First-principles data

r²SCAN+rVV10 gives HgMgP4Sn2 in I-4 an electron band mass of 0.10 m₀.